Computed values

crystal	symmetry	case	method	result
CdLi$_2$GeTe$_4$	No. 82	-	r2SCAN+rVV10	total magnetic moment per atom 0.00 μB per atom
HgPd$_3$	No. 139	-	r²SCAN	room-temperature resistivity 8.3 μΩ cm
Zn$_4$Ba	No. 139	-	r²SCAN	E$_f$ -0.19 eV/atom
ScCsO$_2$	No. 194	carriers: electrons	PBEsol, with the gap widened to HSE06's	ε$_∞$ (scissor-corrected to the HSE06 gap) 4.1; total (electronic + ionic) dielectric constant with the gap shifted to that of HSE06 29.9
ZnPtSi	No. 62	-	r²SCAN	energy width of the hyperbolic regime 0.00 eV; CIE 1976 a,b chroma 2; L* 74; CIELAB a* 2; b* -1; lowest plasma energy ħω_p over all polarisations 4.08 eV
CdHg$_2$	No. 139	-	r2SCAN+rVV10, from the optical spectrum	ω$_p$,intra 7.91 eV
CaNaAs	No. 62	-	r2SCAN+rVV10	energy relative to the most stable decomposition products -29 meV per atom
RuCaB$_4$	No. 65	-	r²SCAN	mass density 5.04 g/cm^3; energy relative to the most stable decomposition products 31 meV per atom; cohesive energy per atom 5.96 eV/atom; electronic density of states at the Fermi level N(E$_F$) 0.30 per eV per atom